According to PBE+U, K₂GdIn₇ (space group #63) has a lattice parameter along the a axis of 4.994 Å, a lattice constant b of 11.98 Å and a lattice parameter c of 20.05 Å.

At the DFT-r2SCAN level, a freestanding sheet of WNbTe₄ shows a lattice parameter along the a axis of 3.375 Å, a lattice constant b of 6.552 Å, an average nearest-neighbor distance ⟨d_NN⟩ of 2.777 Å, a thickness d from the bottommost to the topmost atom of 4.255 Å, a shortest Nb–neighbor distance in the first coordination shell of 2.759 Å and a distance from Nb to its farthest first-shell neighbor of 2.950 Å.

According to DFT-PBEsol, Zn₃CSe (space group #156) has a lattice parameter along the a axis of 3.633 Å, a lattice parameter c of 6.421 Å, a crystal density of 6.498 g cm⁻³ and an average nearest-neighbor distance ⟨d_NN⟩ of 2.222 Å.

At the DFT-PBE level, ZrTiO₄ (zirconium titanate) (space group #11) (2.5 GPa) shows a lattice parameter along the a axis of 5.311 Å, a lattice constant b of 3.408 Å, a lattice parameter c of 7.425 Å, a crystal density of 5.157 g cm⁻³, an average nearest-neighbor distance ⟨d_NN⟩ of 1.982 Å and a shortest O–neighbor distance in the first coordination shell of 1.944 Å. In experiments on ZrTiO4 (orthorhombic, Pbcn) at ambient pressure, the density is 5.06 g/cm³.